DFT results

r2SCAN+rVV10 gives one Ar atom in densified a-SiO$_{2}$ (in the ring of 7 Si and 7 O forming one cell's limiting constriction, whose centre lies 1.83 Å from the nearest atom of the undistorted network, shortest contact 2.43 Å for Ar···O) (remark: not checked against measurements; the glass is a bond-switching model) a barrier to permeation (highest point of the easiest path through the glass, relative to the free gas) of 3.03 eV, a barrier to diffusion (highest point of the easiest path through the glass, relative to the lowest site) of 2.77 eV and a zero-point correction to the barrier to permeation of 0.04 eV. r2SCAN on r2SCAN+rVV10 geometries gives one NH3 molecule in methyl-terminated OSG (SiCOH) with Me/Si = 1.0 (Si$_{22}$C$_{22}$O$_{33}$H$_{66}$ cell) (closest guest–host pair H···H at 2.00 Å, in one cell's bottleneck centred 1.5 Å from the nearest atom of the glass without the guest) (remark: not checked against measurements; the glass is a bond-switching model; one of the path's saddles is unconfirmed, so the barrier may be too low) a barrier to permeation (highest point of the easiest path through the glass, relative to the free gas) of 0.47 eV and a barrier to diffusion (highest point of the easiest path through the glass, relative to the lowest site) of 0.65 eV.